DFT results

MnCo₆Al₅ (space group #65) by DFT (r2SCAN) → charge-current spin polarization P_j (majority spin positive) 0.00 %, smallest principal value of the plasma frequency tensor 1.72 eV, maximum plasma frequency over all directions 3.88 eV, ρλ product 19.0 10⁻¹⁶ Ω m², minimum ρλ over the transport axes 11.3 10⁻¹⁶ Ω m², resistivity × electron MFP, worst axis 45.9 10⁻¹⁶ Ω m²